Calculated properties

Task: estimate the PBE+U result for orthorhombic CoCdLi2F7 [Ima2].
Answer: largest spin moment on one atom 3.270 μB

Task: estimate the DFT (PBE) result for LiCNi3 [Pm-3m].
Answer: lowest optical phonon at the zone centre (negative if imaginary) 136.1 cm⁻¹